DFT results

revTPSS run on Ca3Mg2Al4Si4P2 (C2/m) finished: magnetic moment = 0.00 μB per atom
hybrid DFT (HSE06) run on Ag2SiTe3 (Cmc21) finished: calculated band gap = 1.31 eV
DFT (r2SCAN) run on MgHf(BO3)2 (R-3) finished: bulk modulus = 151 GPa
hybrid DFT (HSE06) run on LiSbP2O7 (C2) finished: calculated least direct gap = 4.55 eV, calculated band gap with spin-orbit coupling = 4.50 eV
HSE06+D3 run on ZnInGaSnP4 (I-4) finished: volume = 22.0 Å³ per atom
DFT (r2SCAN) run on Ti3In (I4/mmm) finished: magnetic moment = 0.00 μB per atom
r2SCAN+rVV10 run on Na2Sr2N (P-3m1) finished: volume = 33.0 Å³ per atom
hybrid DFT (HSE06) run on GeSiB38As38 (P1) finished: magnetic moment = 0.00 μB per atom
phonons alone in r2SCAN, at 300 K run on LiCaMg4Pd (Cmcm), spin-orbit: if heavy finished: phonon-limited resistivity at 300 K in r2SCAN, with any correction for spin-orbit coupling = 13.55 μΩ cm, mean free path of electrons at 300 K in r2SCAN, with any correction for spin-orbit coupling = 11.7 nm
a thermal average over PBEsol's bands (fitted to HSE06's, with spin-orbit coupling) run on hexagonal cadmium selenide, carriers: holes finished: holes' conductivity mass on HSE06's bands = 0.959 mₑ
optB86b-vdW run on Ag3BiO3 (R3c) finished: formation energy = -0.49 eV per atom
r2SCANh run on B-tantalum pentoxide (C2/c) finished: static dielectric constant = 31.2; vs observed: Ta2O5 (phase not stated): static permittivity 26 (approximate)
DFT (r2SCAN) run on AgGa2AsS2 (Pnnm) finished: shear modulus = 23 GPa, Young's modulus = 63 GPa
DFT (r2SCAN) run on Ag3CrO4 (C2) finished: density = 6.30 g/cm³, energy above competing phases = 115 meV/atom, cohesive energy = 3.84 eV/atom
strained cells' levels (r2SCAN, without spin-orbit coupling) run on Ag2MgGeTe4 (I-42m), temperature: 300, bands: hse06, carriers: holes, doping: 19 finished: holes' deformation potential = 2.0 eV
mBJ run on mullite-type Bi2Ga4O9 finished: calculated excess of the least direct gap over the band gap in mBJ = 0.06 eV
DFT (r2SCAN) run on LiMgAlO3 (Imm2) finished: shear modulus = 135 GPa, Young's modulus = 319 GPa
DFT (r2SCAN) run on cubic lutetium oxide finished: density = 9.51 g/cm³, energy above competing phases = -601 meV/atom, cohesive energy = 7.30 eV/atom; vs observed: density 9.41 g/cm³ (cubic, 298 K)
hybrid DFT (HSE06) run on silicon ditelluride (SiTe2) (I-42d) finished: magnetic moment = 0.00 μB per atom
DFT (r2SCAN) run on ScCrBC (P63mc) finished: volume = 10.8 Å³ per atom
DFT (r2SCAN) run on La2LuV3O12 (C2/c) finished: formation energy = -3.24 eV per atom
DFT (r2SCAN) run on Gd2W2O9 (P21/c) (remark: the magnetic order is undecided) finished: largest atomic moment = 6.87 μB, magnetisation = 0.00 T, lead of parallel spins over the best other order = -1 meV per magnetic atom
r2SCAN+rVV10 run on LiZrRhSn (F-43m) finished: volume = 16.6 Å³ per atom
AMSET without the carriers' screening of phonons (r2SCAN's bands fitted to HSE06's, with spin-orbit coupling) run on Li5SrMgBi2Sb (R3m), temperature: 600, bands: hse06, carriers: holes, doping: 19 finished: Seebeck coefficient with 10¹⁹ holes per cm³ at 600 K by AMSET = 289 μV/K, peak power factor with holes at 600 K by AMSET = 12.0 μW/(cm K²), peak power factor with holes at 600 K by AMSET along the best axis = 12.5 μW/(cm K²), ratio of the best axis's peak power factor with holes at 600 K by AMSET to the worst axis's at that doping = 1.1, peak figure of merit with holes at 600 K for an assumed lattice = 0.45